Task: estimate the PBEsol result for a sheet of In3GaSeS3 (remark: doubtful).
Answer: ionization energy 6.31 eV

Q: What does PBE give for FeMnNi3PdPt2 in Amm2, #38?
A: The net magnetic moment is 1.22 μB/atom.

In experiments on BP (adamantine, F-43m), the band gap is 2.0 eV (300 K).
Q: What does rev-vdW-DF2 give for BP in P-6m2?
A: The computed band gap is 0.59 eV.

As measured, Al2O3 (phase not stated) has an electron affinity of 1.35 eV.
Q: What does PBEsol give for an alpha-Al2O3(0001) slab in R-3c, #167 (thickness t = 8.7 Å)?
A: The electron affinity is 1.90 eV.

Q: What does PBEsol give for an o-HfO2(1 0 0) slab in Pca21, #29 (thickness t = 10.4 Å)?
A: The ionization energy is 7.21 eV.

Q: What does PBEsol give for a Cd3MgO6Zn2(10-10) slab in P31m, #157 (thickness t = 10.1 Å)?
A: The electron affinity is 4.98 eV.

Q: What does SevenNet-0 (machine-learned potential) give for LiInTaNbN4 in F222?
A: The energy of mixing from LiInTa2N4 and LiInNb2N4 in the I-4m2 structure is -11.70 meV/atom.

Task: estimate the r2SCAN result for GeHfO8SiSn in Cmm2, #35.
Answer: hole mass (harmonic mean over directions) 1.586 m_e, shear modulus (Hill average) 129.7 GPa, Young's modulus (Hill average) 331.2 GPa, highest zone-centre vibration of the computed cell 847.4 cm⁻¹, energy of mixing from Sn2SiGeO8 and Hf2SiGeO8 in the Cmmm structure 10.22 meV/atom and Poisson's ratio (Hill average) 0.277

Task: estimate the PET-OMat-S+D3(BJ) (machine-learned potential) result for InScAlN3 in Cm.
Answer: formation energy -1.08 eV/atom

Experimentally, GaS (P63/mmc) has a band gap of 2.5 eV.
Q: What does LDA give for 2H-GaS?
A: The computed band gap is 1.32 eV.

Task: estimate the r2SCAN+rVV10 result for ordered AlTa0.5Nb0.5O4 in Cm, #8 (remark: doubtful: the cell and its end members may not have kept one structure).
Answer: energy of mixing from AlTaO4 and AlNbO4 in the Cmc21 structure 1.339 meV/atom

Q: What does MEAM (force field) give for a NiPd(11-20) slab in P-6m2, #187 (thickness t = 5.4 Å)?
A: The surface energy is 1.59 J/m2.